DFT results

We ran PBEsol on Ni$_3$PdCo (No. 44) (+2.4% uniaxial strain along [001], other dimensions held) and found that its D(E) averaged from about 0.2 eV below to about 0.2 eV above E$_F$ is 1.402 states/eV per atom, its spin polarisation in the vicinity of the Fermi level is -76.73 %, its maximum atom-resolved spin moment is 1.826 μB, its strain energy is 6.453 meV/atom and its uniaxial tensile stress (negative in compression) is 7.507 GPa.
When V6CuCo (Pm-3) is calculated with PBEsol, the formation energy is -0.10 eV atom⁻¹.